crystal, symmetry, functional, remark, result, experiment
Ti₅WAl₂ intermetallic, "I4/mmm, No. 139", r²SCAN, -, calculated band gap with spin-orbit coupling 0.00 eV, -
C₁₅H₁₃N₃O₂S, "P1̄, No. 2", r²SCAN+rVV10, -, nearest neighbours (H–N) 1.01 Å; nearest neighbours (C–H) 1.08 Å; nearest neighbours (N–N) 1.27 Å; nearest neighbours (C–N) 1.34 Å; nearest neighbours (C–C) 1.38 Å; nearest neighbours (O–S) 1.44 Å, -
TlGeBrF6, P1, r²SCAN, -, electron mass (at 2° from a) 0.29 m_e; electron mass (along c) 0.67 m_e; electron mass (normal to the ac plane) 1.1 m_e, -
alpha-BaAlF₅, -, r²SCAN, -, shear modulus 28.2 GPa; Young's modulus 70.3 GPa; Poisson ratio 0.25; density 4.59 g/cm³; hydrostatic bulk modulus 42.2 GPa; universal anisotropy index 1.5, "density = 4.53 g/cm³ (α, orthorhombic, powder)"
Rb₂HfF₆ (rubidium hafnium fluoride), "P3̄m1, No. 164", r²SCAN, -, calculated least direct gap 8.20 eV; calculated band gap with spin-orbit coupling 8.16 eV, -
YFeSi3, Cmmm, r²SCAN, -, volume 16.8 Å³/atom, -
Ca₂Mg₃Ir intermetallic, "P6₃/mmc, No. 194", r²SCAN, -, states at the Fermi level 0.72 per eV per atom, -
Mn₅Si (manganese silicide), "P4/mmm, No. 123", r²SCAN, -, states at the Fermi level per eV per atom of its element (Mn 3d) 0.53; states at the Fermi level per eV per atom of its element (Si 3p) 0.080, -
Zr₂AuIn intermetallic, "P4/mmm, No. 123", r²SCAN, elastically unstable, elastic constant (C11) 145 GPa; elastic constant (C12) 95.2 GPa; elastic constant (C13) 102 GPa; elastic constant (C33) 178 GPa; elastic constant (C44) 68.5 GPa; elastic constant (C66) -1.8 GPa, -
CsMgSbCl₆, "P312, No. 149", r²SCAN+rVV10, -, hole mass (in the ab plane) 24 m_e; hole mass (along c) 38 m_e, -
C₂₄H₂₂Cl₂CoN₆O₂, "P1̄, No. 2", r²SCAN+rVV10, -, field gradient Vzz (Co) -11.2 ×10²¹ V/m²; field gradient's asymmetry (Co) 0.83; quadrupole coupling size (Co) 114 MHz; highest NQR line (Co) 22.6 MHz; field gradient Vzz (O) -14.9 ×10²¹ V/m²; field gradient's asymmetry (O) 0.24, -
C6H8N10O10, P-1, r²SCAN+rVV10, -, elastic constant (C44) 11.7 GPa; elastic constant (C55) 20.6 GPa; elastic constant (C66) 16.9 GPa; elastic constant (C14) -9.8 GPa; elastic constant (C15) -17.1 GPa; elastic constant (C16) 16.9 GPa, -